When Ti2CoAl [F-43m] is calculated with r2SCAN+SOC (remark: doubtful), the DOS within ~0.2 eV of E_F is 0.760 states/eV per atom, the maximum site-projected spin moment is 1.277 μ_B and the magnitude of the largest atomic orbital magnetic moment is 0.043 μ_B.
When Ti₅In [P6̄2m, No. 189] ((0001) biaxial strain, ε = -1%) is calculated with hybrid DFT (HSE06), the DOS within ~0.2 eV of E_F is 0.556 states/eV per atom, the E_strained − E_unstrained is 3.012 meV per atom and the mean biaxial stress (tension positive) is -2.756 GPa.
When TaB₃ [C2/m, No. 12] is calculated with BEEF-vdW, the DOS within ~0.2 eV of E_F is 0.169 states/eV per atom.
We ran DFT (LDA) on LuRu₃B [Pm3̄m, No. 221] and found that its DOS within ~0.2 eV of E_F is 1.363 states/eV per atom, its G_Hill is 105.5 GPa, its VRH Young's modulus is 275.4 GPa, its elastic constant C11 is 443.4 GPa, its elastic constant C12 is 132.0 GPa and its elastic constant C44 is 80.91 GPa.
We ran DFT-PBEsol on TaNi₂Cu [P4/mmm, No. 123] and found that its DOS within ~0.2 eV of E_F is 1.042 states/eV per atom, its ⟨v_F⟩ is 2.328 10⁵ m/s, its polarization-averaged intraband plasma energy is 4.375 eV, its bare in-plane plasma frequency ω_p,ab is 4.441 eV, its ħω_p,c is 4.241 eV and its (ρλ)_avg over directions is 8.713 10⁻¹⁶ Ω m².
We ran LAK on B2 TiRu [Pm-3m] (+2.25% shear strain between [001] and [110]) and found that its DOS within ~0.2 eV of E_F is 0.206 states/eV per atom, its ⟨v_F⟩ is 7.104 10⁵ m/s, its E_strained − E_unstrained is 2.204 meV per atom and its shear stress is 2.097 GPa.
When MoNbCN [P21/m] is calculated with optB88-vdW, the DOS within ~0.2 eV of E_F is 0.430 states/eV per atom.
When Ba₅In [P4/mmm, No. 123] ((100) biaxial strain, ε = -1.2%) is calculated with AM05, the DOS within ~0.2 eV of E_F is 1.489 states/eV per atom.
We ran DFT (r2SCAN) on RuPdNi₂Si₂ [P4mm, No. 99] and found that its DOS within ~0.2 eV of E_F is 0.483 states/eV per atom, its polarization-averaged intraband plasma energy is 2.308 eV, its bare in-plane plasma frequency ω_p,ab is 2.078 eV, its ħω_p,c is 2.711 eV, its (ρλ)_avg over directions is 28.07 10⁻¹⁶ Ω m² and its ρ_0λ within the basal plane is 33.31 10⁻¹⁶ Ω m².
When ZrNi₂As₂ [I4/mmm, No. 139] is calculated with PBEsol+SOC, the DOS within ~0.2 eV of E_F is 0.543 states/eV per atom.
We ran AM05 on Ca₃Pd₂ [Immm, No. 71] and found that its DOS within ~0.2 eV of E_F is 0.463 states/eV per atom.
We ran DFT-PBEsol on D022 WNi₃ and found that its DOS within ~0.2 eV of E_F is 0.677 states/eV per atom, its ⟨v_F⟩ is 3.131 10⁵ m/s, its G_Hill is 113.1 GPa, its VRH Young's modulus is 298.6 GPa, its elastic constant C11 is 368.4 GPa and its elastic constant C12 is 251.7 GPa.